Computed values

Calculations on an ordered CdS0.5Te0.5(11-20) slab [R3m, rhombohedral] (8.9 Å thick) with LDA yield a γ_surf of 0.33 J m⁻².
Calculations on an IrCoSi4(11-20) slab [R-3m, rhombohedral] (3.9 Å thick) with MACE-MPA-0 (machine-learned potential) yield a γ_surf of 1.45 J m⁻².
Calculations on a 4H-Au(0001) slab [P63/mmc, hexagonal] (4.8 Å thick) with PET-MAD-S 1.6 (machine-learned potential) yield a γ_surf of 0.78 J m⁻². When Au (fcc, Fm-3m) is measured, the mean surface energy is 1.4 J/m² (solid surface tension).
With GGA-PBEsol, we obtain for the (110) surface of Ba2YTaO6 [Fm-3m] (6.0 Å film) a γ_surf of 1.31 J m⁻².
With PET-OMat-S (machine-learned potential), we obtain for the (11-20) surface of Cd2Zn3S4Te [R3m] (4.1 Å film) a γ_surf of 0.15 J m⁻².
With GGA-PBEsol, we obtain for a wurtzite ZnSe(10-10) slab [P63mc, hexagonal] (10.3 Å thick) a γ_surf of 0.37 J m⁻². As measured, ZnSe (F-43m) has a surface energy of 0.6 J/m² ((110) face, fracture energy, fracture experiments).
Calculations on a Hf2NbN3(001) slab [Immm, orthorhombic] (14.2 Å thick) with GGA-PBEsol yield a γ_surf of 2.98 J m⁻².
With LDA, we obtain for a ScGa3C3(11-20) slab [P-6m2, hexagonal] (5.1 Å thick) (remark: doubtful: it includes the strain energy of another functional's geometry) a γ_surf of 1.02 J m⁻².
Calculations on an AlFe2Si(110) slab [Fm-3m, cubic] (3.9 Å thick) with LDA (remark: doubtful: it includes the strain energy of another functional's geometry) yield a γ_surf of 2.73 J m⁻².
With GGA-PBE, we obtain for a NbAs(110) slab [I41md, tetragonal] (7.3 Å thick) (remark: doubtful: it includes the strain energy of another functional's geometry) a γ_surf of 1.81 J m⁻².
With GGA-PBEsol, we obtain for a CrAlB3(010) slab [Cm, monoclinic] (5.9 Å thick) (remark: doubtful) a γ_surf of 2.70 J m⁻².
Calculations on a TiNb2CN2(10-10) slab [P-3m1, trigonal] (5.4 Å thick) with LDA (remark: doubtful: it includes the strain energy of another functional's geometry) yield a γ_surf of 2.99 J m⁻².
With LDA, we obtain for the (110) surface of BNbO4 [I41/amd] (4.4 Å film) a γ_surf of 1.82 J m⁻².
With WC, we obtain for the (11-20) surface of GaAlNP [P3m1] (7.0 Å film) (remark: doubtful: it includes the strain energy of another functional's geometry) a γ_surf of 0.63 J m⁻².
Calculations on a fcc Ni(111) slab (14.0 Å thick) with WC (remark: doubtful: it includes the strain energy of another functional's geometry) yield a γ_surf of 2.29 J m⁻². As measured, Ni (Fm-3m) has a mean surface energy of 2.3 J/m².
Calculations on a PbS(11-20) slab [P63mc, hexagonal] (4.1 Å thick) with r²SCAN yield a γ_surf of 0.24 J m⁻².